[DFT-r2SCAN] CsRb₃Ca₄As₂Sb₂ [#107]: static dielectric constant = 11.2
[PET-MAD-S 1.6 (machine-learned potential)] Ba₄GeAs [#123]: volume = 41.9 Å³/atom